Calculated properties

According to HSE06, Bi_Sn in Ba3HfSn2O9 (space group P-3m1) (16.7% Bi) has a computed largest eigenvalue gap in the neighborhood of the Fermi level of 1.995 eV, a computed energy gap between occupied and unoccupied states of 0.592 eV, a total spin magnetic moment of the cell of 1 Bohr magnetons and a highest spin moment of any atom of 0.236 Bohr magnetons.
At the PBEsol level, the (010) surface of Sc4GaN5 (space group Immm) (4.5 Å film) shows a surface energy γ of 1.13 J m-2.